DFT results

- Mo(110) versus a-HfO2, both bare, initial uptake of Mo(CO)6 with no inhibitor, precursor gas at 10 Pa: transition-state theory on optB88-vdW//r2SCAN+rVV10 (no better than guessing on published processes) (remark: r2SCAN+rVV10 missed its lab check on sticking probabilities; first steps on ideal surfaces, not a film's selectivity; one patch of a glass that a learned potential made; the limits are for a further step that takes 1 s or no time; this approach missed its lab check on selectivity; uptake on Mo(110) may be too high) lower limit of log10 of the uptake rate on Mo(110) over that on bare HfO2 (150 °C) 0.0, lower limit of log10 of the uptake rate on Mo(110) over that on bare HfO2 (250 °C) 0.4, lower limit of log10 of the uptake rate on Mo(110) over that on bare HfO2 (350 °C) 1.1, upper limit of log10 of the uptake rate on Mo(110) over that on bare HfO2 (150 °C) 3.9, upper limit of log10 of the uptake rate on Mo(110) over that on bare HfO2 (250 °C) 4.1, upper limit of log10 of the uptake rate on Mo(110) over that on bare HfO2 (350 °C) 4.2